| Compound | Space group | Case | Theory | Result | lab value |
|---|---|---|---|---|---|
| PbSbSeSF | C2/m | - | r2SCAN+rVV10 | bulk modulus 30 GPa | - |
| Ba3SrGa4Al2O12Te | Cm | - | DFT-r2SCAN | shear modulus 32 GPa; Young's modulus 85 GPa | - |
| Mn3Ni5Sn4 | P-3m1 | (0001) surface | DFT-r2SCAN | surface energy 0.92 J/m2 | - |
| ZnIn2Ga2O7 | P63mc | - | DFT-PBEsol | computed least direct gap 1.17 eV; computed band gap with spin-orbit coupling 1.15 eV | ZnIn2Ga2O7 (amorphous): band gap 3.3 eV (film, nominal composition from sputtering target) |
| SrAl2Te4 | I422, No. 97 | - | r2SCAN+rVV10 | bulk modulus 29 GPa | - |
| ThSn3N | P4/nmm | - | r2SCAN+rVV10 | magnetic moment 0.00 μB/atom | - |
| PdZnAs | F-43m, No. 216 | (100) surface plane | DFT-r2SCAN | work function 4.72 eV | - |
| potassium aurate (KAuO2) | Cmce, No. 64 | - | DFT-r2SCAN | lattice thermal conductivity in its best direction at 300 K by the Boltzmann equation in r2SCAN 3.99 W/(m K) | - |